Computed values

Crystal; Space group; System; Method; Remark; Result; measured
Sn2Pb5Si; P3m1; -; rSCAN; -; formation energy 0.26 eV per atom; -
PbHgSe2; R-3m; -; LAK; -; calculated smallest direct gap 1.039 eV; -
Na2O; Pn-3m; using the Ag2O cell parameters; vdW-DF-C09; -; "elastic constant C11 46.76 GPa; elastic constant C12 67.85 GPa; elastic constant C44 7.36 GPa"; -
WMoS2Se2; P-6m2; -1.5% equibiaxial strain in (0001); GFN1-xTB (tight binding); -; volume 17.7 Å³ per atom; -
Cu3GeSe4; -; 2D form, using the Sn3GeSe4 cell parameters; DFT (LDA); -; density of states within about 0.2 eV of the Fermi level 0.516 states/eV per atom; -
ordered In0.5Ga0.5P; Amm2; -; DFT (PBE); -; formation energy -0.30 eV per atom; -
dhcp Pd; P63/mmc; +2% equibiaxial strain in (0001); PET-OMat-S (machine-learned potential); -; "energy relative to the unstrained cell 8.552 meV/atom; mean in-plane stress, positive in tension 4.222 GPa"; -
Hf2InC; P63/mmc; on the lattice of Nb2InC; DFT (PBE); -; "mean distance to the nearest neighbour 2.414 Å; mean distance from the Hf site to its 3 nearest neighbours 2.212 Å"; -
RbAgF3; Pm-3m; started as I4/mcm; DFT (PBE); -; calculated band gap 0.00 eV; -
TaWMoN3; R3; -; optB88-vdW; -; formation energy -0.72 eV per atom; -
ordered Sn0.25Si0.75; P-4m2; -; vdW-DF-cx; -; volume 23.9 Å³ per atom; -
ScCo2; Fd-3m; -; DFT (PBEsol); -; "density of states within about 0.2 eV of the Fermi level 1.280 states/eV per atom; spin polarisation near the Fermi level -26.99 %; shear modulus (Hill average) 61.75 GPa; Young's modulus (Hill average) 151.6 GPa; elastic constant C11 160.6 GPa; elastic constant C12 58.58 GPa"; -
Co3Ni4Ge4; P3m1; -; DFT (LDA); -; density of states within about 0.4 eV of the Fermi level 0.840 states/eV per atom; -
TlGaBi2; P4/mmm; -; PET-MAD-S 1.6 (machine-learned potential); doubtful: it relaxed to a cell whose proportions differ from the given one's by over 8%; "shear modulus (Hill average) 5.95 GPa; Young's modulus (Hill average) 16.98 GPa; elastic constant C11 60.80 GPa; elastic constant C12 24.28 GPa; elastic constant C13 36.90 GPa; elastic constant C33 40.61 GPa"; -
2H-Ge; -; strained +4.5% in shear between [1-100] and [0001]; GFN1-xTB (tight binding); -; "energy relative to the unstrained cell 4.148 meV/atom; shear stress 1.219 GPa"; -
FeCl2; R-3m; -; rev-vdW-DF2; -; "lattice constant a 3.471 Å; lattice constant c 17.54 Å; density 3.451 g/cm³; mean distance to the nearest neighbour 2.449 Å; shortest distance from Fe to its first shell of neighbours 2.449 Å; longest distance from Fe to its first shell of neighbours 2.449 Å"; a = 3.593, c = 17.58 Å (lawrencite, 298 K, X-ray diffraction), density = 3.16 g/cm³ (lawrencite, specific gravity)